Simulation summary

gas-phase reaction GeH3(NH2) → GeH2 + NH3
functional: PBE0-D3(BJ)
magnitude of the imaginary frequency at the transition state: 1557 1/cm
d(Ge-H) of the breaking bond in the transition state: 1.618 Å
d(Ge-N) of the breaking bond in the transition state: 2.010 Å
TS N-H bond distance (bond being made): 1.467 Å